{"compound": "CoPd₃Te₈", "space_group": "C2/m, monoclinic", "method": "r2SCAN+rVV10", "D(E_F) with spin-orbit interaction [per eV per atom]": 0.36}
{"compound": "Y₄RhSb", "space_group": "P2₁/m, monoclinic", "method": "DFT (r2SCAN)", "D(E_F) with spin-orbit interaction [per eV per atom]": 0.80}
{"compound": "HoIrGe", "space_group": "Pnma, orthorhombic", "method": "DFT (r2SCAN)", "D(E_F) with spin-orbit interaction [per eV per atom]": 0.31}
{"compound": "La₃Pt₂Si₃", "space_group": "Cmcm, orthorhombic", "method": "DFT (r2SCAN)", "D(E_F) with spin-orbit interaction [per eV per atom]": 0.38, "cohesive energy with SOC [eV per atom]": 5.59}
{"compound": "Ba₄Sr₂Au", "space_group": "C2/m, monoclinic", "method": "DFT (r2SCAN)", "D(E_F) with spin-orbit interaction [per eV per atom]": 0.68}
{"compound": "PdSnBi", "space_group": "F-43m", "method": "r2SCAN+rVV10", "D(E_F) with spin-orbit interaction [per eV per atom]": 0.61}
{"compound": "TiNiAuAl", "space_group": "F-43m, cubic", "method": "DFT (r2SCAN)", "D(E_F) with spin-orbit interaction [per eV per atom]": 0.60}
{"compound": "Y₄SiTe₂Se", "space_group": "P2/m, monoclinic", "method": "r2SCAN+rVV10", "D(E_F) with spin-orbit interaction [per eV per atom]": 0.36}